Simulation summary

HSE06 on r²SCAN geometries predicts that an In atom (bonded to 5 O; 3.95 Å from the defect) at an O vacancy holding one H (charge +1; as H on metal; the missing O was bonded to 1 In and 3 Zn; nearest metals Zn at 1.9 Å, Zn at 1.9 Å, Zn at 1.9 Å, In at 2.4 Å and Zn at 3.4 Å) in a-In–Ga–Zn–O with cation ratio In:Ga:Zn = 1:1:4 (remark: such values missed their lab check, which had only other elements; a learned potential made the glass) has a quadrupole coupling C_Q of ¹¹⁵In of 135 MHz.
HSE06 on r²SCAN geometries predicts that an In atom (bonded to 5 O at 2.07 to 2.16 Å) in a-In–Ga–Zn–O with cation ratio In:Ga:Zn = 3:1:2 (pristine structure from quench run 2) (remark: such values missed their lab check, which had only other elements; a learned potential made the glass) has a quadrupole coupling C_Q of ¹¹⁵In of -177 MHz.
LAK on r²SCAN geometries predicts that an In atom (bonded to 5 O; to 6 O without the defect; 2.51 Å from the defect) at interstitial H (charge -1; as a hydroxyl; nearest metals Ga at 2.2 Å, In at 2.5 Å, Zn at 2.6 Å, Ga at 2.7 Å and Ga at 2.8 Å) in InGaZnO₄ quenched into the amorphous state at 3 K ps⁻¹ (remark: such values missed their lab check, which had only other elements; a learned potential made the glass; it may ionize in a larger cell; metals trap two of the electrons, and in HSE06 such forms are almost never as stable as charge +1; includes a lasting rearrangement of the glass) has a quadrupole coupling C_Q of ¹¹⁵In of 246 MHz.
LAK on r²SCAN geometries gives an In atom (bonded to 6 O at 2.10 to 2.45 Å) in a-In–Ga–Zn–O with cation ratio In:Ga:Zn = 2:3:1 (pristine structure from quench run 2) (remark: such values missed their lab check, which had only other elements; a learned potential made the glass) a quadrupole coupling C_Q of ¹¹⁵In of -215 MHz.
r²SCAN gives an In atom (bonded to 6 O at 2.16 to 2.52 Å) in non-crystalline In-Zn oxide of metal composition In:Zn = 1:5 (pristine structure from quench run 1) (remark: such values missed their lab check, which had only other elements; a learned potential made the glass) a quadrupole coupling C_Q of ¹¹⁵In of 212 MHz and a field-gradient asymmetry η of 0.31.
HSE06 on r²SCAN geometries predicts that an In atom (bonded to 6 O at 2.12 to 2.36 Å) in a-In–Ga–Zn–O with cation ratio In:Ga:Zn = 1:3:6 (pristine structure from quench run 3) (remark: such values missed their lab check, which had only other elements; a learned potential made the glass) has a quadrupole coupling C_Q of ¹¹⁵In of -189 MHz.
HSE06 on r²SCAN geometries predicts that an In atom (bonded to 6 O at 2.06 to 2.36 Å) in amorphous In-Zn oxide (In:Zn = 5:1) (defect-free, quenched sample 1) (remark: such values missed their lab check, which had only other elements; a learned potential made the glass) has a quadrupole coupling C_Q of ¹¹⁵In of -270 MHz.
LAK on r²SCAN geometries predicts that an In atom (bonded to 5 O at 2.06 to 2.20 Å) (the lower in coupling of 2 such) in a-In–Ga–Zn–O with cation ratio In:Ga:Zn = 2:2:1 (pristine structure from quench run 5) (remark: such values missed their lab check, which had only other elements; a learned potential made the glass) has a quadrupole coupling C_Q of ¹¹⁵In of -184 MHz.
LAK on r²SCAN geometries predicts that an In atom (bonded to 5 O; to 6 O without the defect; 2.31 Å from the defect) at an O vacancy (charge 0; the missing O was bonded to 1 In and 3 Zn; nearest metals Zn at 1.4 Å, Zn at 1.8 Å, Zn at 1.9 Å, In at 2.3 Å and Zn at 3.0 Å) in amorphous In-Zn oxide (In:Zn = 1:1) (remark: such values missed their lab check, which had only other elements; a learned potential made the glass; the sign means little, as η is near 1) has a quadrupole coupling C_Q of ¹¹⁵In of 161 MHz.
r²SCAN predicts that an In atom (bonded to 5 O and 1 H; to 6 O without the defect; 1.98 Å from the defect) at an O vacancy holding one H (charge -1; as H on metal; the missing O was bonded to 2 In, 1 Ga and 1 Zn; nearest metals Ga at 2.0 Å, In at 2.2 Å, In at 2.2 Å, Zn at 2.3 Å and In at 3.4 Å) in a-In–Ga–Zn–O with cation ratio In:Ga:Zn = 5:1:3 (remark: such values missed their lab check, which had only other elements; a learned potential made the glass; it may ionize in a larger cell; metals trap two of the electrons, and in HSE06 such forms are almost never as stable as charge +1) has a quadrupole coupling C_Q of ¹¹⁵In of 214 MHz and a field-gradient asymmetry η of 0.30.
r²SCAN gives an In atom (bonded to 5 O; 2.34 Å from the defect) at an O vacancy (charge +2; the missing O was bonded to 1 In, 1 Ga and 2 Zn; nearest metals Zn at 1.8 Å, In at 2.3 Å, Zn at 2.5 Å, Zn at 3.0 Å and Ga at 3.1 Å) in a-In–Ga–Zn–O with cation ratio In:Ga:Zn = 1:1:2 (remark: such values missed their lab check, which had only other elements; a learned potential made the glass; includes a lasting rearrangement of the glass) a quadrupole coupling C_Q of ¹¹⁵In of 396 MHz and a field-gradient asymmetry η of 0.26.
HSE06 on r²SCAN geometries gives an In atom (bonded to 5 O; 3.70 Å from the defect) at an O vacancy holding one H (charge +1; as H on metal; the missing O was bonded to 1 In, 1 Ga and 2 Zn; nearest metals Zn at 1.9 Å, Zn at 2.0 Å, Ga at 2.9 Å, Ga at 3.0 Å and In at 3.7 Å) in amorphous In-Ga-Zn oxide (In:Ga:Zn = 4:2:3) (remark: such values missed their lab check, which had only other elements; a learned potential made the glass; includes a lasting rearrangement of the glass) a quadrupole coupling C_Q of ¹¹⁵In of 347 MHz.
HSE06 on r²SCAN geometries gives an In atom (bonded to 5 O and 1 H; to 5 O without the defect; 2.01 Å from the defect) at interstitial H (charge -1; as H on metal; nearest metals In at 2.0 Å, In at 2.0 Å, In at 2.5 Å, In at 3.0 Å and Zn at 3.1 Å) in a-In–Ga–Zn–O with cation ratio In:Ga:Zn = 10:1:1 (remark: such values missed their lab check, which had only other elements; a learned potential made the glass; usually not the lowest form at this charge) a quadrupole coupling C_Q of ¹¹⁵In of 110 MHz.
r²SCAN gives an In atom (bonded to 4 O; to 5 O without the defect; 2.62 Å from the defect) at an O vacancy holding two H (charge +2; as one H on metal and a hydroxyl; the missing O was bonded to 3 In and 1 Ga; nearest metals Ga at 1.7 Å, In at 2.3 Å, In at 2.6 Å, In at 2.9 Å and In at 3.3 Å) in a-In–Ga–Zn–O with cation ratio In:Ga:Zn = 3:1:1 (remark: such values missed their lab check, which had only other elements; a learned potential made the glass) a quadrupole coupling C_Q of ¹¹⁵In of 235 MHz and a field-gradient asymmetry η of 0.62.
r²SCAN predicts that an In atom (bonded to 5 O; 1.98 Å from the defect) at an O vacancy (charge +2; the missing O was bonded to 2 In and 2 Zn; nearest metals In at 2.0 Å, In at 2.2 Å, Zn at 2.7 Å, Zn at 3.2 Å and Zn at 3.7 Å) in a-In–Ga–Zn–O with cation ratio In:Ga:Zn = 1:3:2 (remark: such values missed their lab check, which had only other elements; a learned potential made the glass) has a quadrupole coupling C_Q of ¹¹⁵In of -158 MHz and a field-gradient asymmetry η of 0.69.
HSE06 on r²SCAN geometries gives an In atom (bonded to 6 O; 2.77 Å from the defect) at interstitial H (charge +1; as a hydroxyl; nearest metals In at 2.4 Å, Ga at 2.7 Å, In at 2.7 Å, In at 2.8 Å and In at 2.9 Å) in non-crystalline In-Ga oxide of metal composition In:Ga = 3:1 (remark: such values missed their lab check, which had only other elements; a learned potential made the glass) a quadrupole coupling C_Q of ¹¹⁵In of 379 MHz.
HSE06 on r²SCAN geometries predicts that an In atom (bonded to 5 O; 2.65 Å from the defect) at interstitial H (charge +1; as a hydroxyl; nearest metals Ga at 2.4 Å, In at 2.7 Å, In at 2.8 Å, Ga at 2.9 Å and Zn at 3.0 Å) in a-In–Ga–Zn–O with cation ratio In:Ga:Zn = 2:1:1 (remark: such values missed their lab check, which had only other elements; a learned potential made the glass) has a quadrupole coupling C_Q of ¹¹⁵In of 247 MHz.
r²SCAN gives an In atom (bonded to 6 O; 3.60 Å from the defect) at an O vacancy holding one H (charge -1; as H on metal; the missing O was bonded to 1 In, 1 Ga and 1 Zn; nearest metals Ga at 1.8 Å, Zn at 2.0 Å, In at 2.5 Å, Zn at 3.0 Å and Zn at 3.3 Å) in amorphous In-Ga-Zn oxide (In:Ga:Zn = 2:1:2) (remark: such values missed their lab check, which had only other elements; a learned potential made the glass; it may ionize in a larger cell; metals trap two of the electrons, and in HSE06 such forms are almost never as stable as charge +1; includes a lasting rearrangement of the glass) a quadrupole coupling C_Q of ¹¹⁵In of -152 MHz and a field-gradient asymmetry η of 0.55.
HSE06 on r²SCAN geometries gives an In atom (bonded to 5 O; 3.98 Å from the defect) at interstitial H (charge +1; as a hydroxyl; nearest metals In at 2.6 Å, In at 2.8 Å, In at 2.9 Å, In at 3.2 Å and In at 3.3 Å) in amorphous-phase In₂O₃ (remark: such values missed their lab check, which had only other elements; a learned potential made the glass) a quadrupole coupling C_Q of ¹¹⁵In of 277 MHz.
LAK on r²SCAN geometries predicts that an In atom (bonded to 4 O; to 5 O without the defect; 2.13 Å from the defect) at an O vacancy (charge 0; the missing O was bonded to 3 In; nearest metals In at 1.4 Å, In at 2.1 Å, In at 2.4 Å, In at 3.3 Å and In at 3.3 Å) in non-crystalline In-Zn oxide of metal composition In:Zn = 2:1 (remark: such values missed their lab check, which had only other elements; a learned potential made the glass; the sign means little, as η is near 1) has a quadrupole coupling C_Q of ¹¹⁵In of -129 MHz.
HSE06 on r²SCAN geometries gives an In atom (bonded to 5 O; 2.40 Å from the defect) at interstitial H (charge -1; as a hydroxyl; nearest metals Zn at 2.1 Å, In at 2.4 Å, Zn at 2.5 Å, Zn at 2.6 Å and Zn at 2.9 Å) in a-In–Ga–Zn–O with cation ratio In:Ga:Zn = 5:1:6 (remark: such values missed their lab check, which had only other elements; a learned potential made the glass; the structure isn't a minimum in HSE06; it may ionize in a larger cell; metals trap two of the electrons, and in HSE06 such forms are almost never as stable as charge +1; includes a lasting rearrangement of the glass) a quadrupole coupling C_Q of ¹¹⁵In of 256 MHz.
LAK on r²SCAN geometries predicts that an In atom (bonded to 5 O and 1 H; to 6 O without the defect; 1.80 Å from the defect) at an O vacancy holding two H (charge 0; as two H on metals; the missing O was bonded to 3 In and 1 Zn; nearest metals In at 2.1 Å, Zn at 2.1 Å, In at 2.2 Å, In at 2.6 Å and Zn at 2.9 Å) in non-crystalline In-Zn oxide of metal composition In:Zn = 1:3 (remark: such values missed their lab check, which had only other elements; a learned potential made the glass) has a quadrupole coupling C_Q of ¹¹⁵In of -311 MHz.
HSE06 on r²SCAN geometries predicts that an In atom (with a share of the trapped electrons; neighbours O at 2.12, 2.14, 2.19, 2.36 and 2.64 Å; nearest metal In at 2.84 Å; 1.74 Å from the defect) at an O vacancy (charge 0; the missing O was bonded to 2 In and 1 Ga; nearest metals In at 1.7 Å, In at 1.7 Å, Ga at 2.6 Å, Ga at 3.1 Å and Ga at 3.3 Å) in non-crystalline In-Ga oxide of metal composition In:Ga = 2:1 (remark: such values missed their lab check, which had only other elements; a learned potential made the glass; it may ionize in a larger cell) has a quadrupole coupling C_Q of ¹¹⁵In of 239 MHz and a field-gradient asymmetry η of 0.68.
HSE06 on r²SCAN geometries gives an In atom (with a share of the trapped electrons; neighbours O at 2.21, 2.32 and 2.37 Å; H at 2.26 Å; nearest metal Ga at 3.14 Å; 2.02 Å from the defect) at an O vacancy holding one H (charge -1; as H on metal; the missing O was bonded to 1 In and 3 Ga; nearest metals In at 2.0 Å, Ga at 2.1 Å, Ga at 2.2 Å, Ga at 2.4 Å and Ga at 3.2 Å) in amorphous In-Ga oxide (In:Ga = 1:2) (remark: such values missed their lab check, which had only other elements; a learned potential made the glass; metals trap two of the electrons, and in HSE06 such forms are almost never as stable as charge +1) a quadrupole coupling C_Q of ¹¹⁵In of -273 MHz and a field-gradient asymmetry η of 0.40.